wurtzite ZnO in P63mc, Ni on Zn's site, charge 0, spin 1, about Cs symmetry, nucleus: Zn with 4 O at 1.97 to 1.98 Å, 3.28 Å from the atom with the most spin, mean of 2 alike / HSE06 (remark: rough, as it's sensitive to the k-mesh; the isotropic part lacks core polarization) / principal ⁶⁷Zn hyperfine value (smallest in size): -0.70 MHz / principal ⁶⁷Zn hyperfine value (middle in size): -1.07 MHz / principal ⁶⁷Zn hyperfine value (largest in size): -1.10 MHz
wurtzite gallium(III) nitride in P6_3mc, Al_Ga-Zn_Ga pair, charge 0, spin 1/2, about C1 symmetry, nucleus: Zn with 4 N at 1.98 to 2.24 Å, part of the defect, 2.24 Å from the atom with the most spin / HSE06 (remark: the isotropic part lacks core polarization) / principal ⁶⁷Zn hyperfine value (smallest in size): -36.2 MHz / principal ⁶⁷Zn hyperfine value (middle in size): -57.7 MHz / principal ⁶⁷Zn hyperfine value (largest in size): -58.0 MHz